Simulation summary

Compound, Space group, System, Functional, Result
Li2TaNbS6, R3, "neutral missing Li atom (v_Li) (site 1 of 2), supercell size: 30 atoms", HSEsol, theoretical gap between filled and empty levels 0.000 eV
CoNiCu2Al6, P3m1, -, GGA-PBEsol, volume 13.9 Å³ per atom